First-principles data

crystal	symmetry	system	method	mean density of states in a window of roughly ±0.2 eV centred on E_F [states/eV per atom]
1T-TiTe2	P-3m1	sheet, 2 layers	vdW-DF-C09	0.452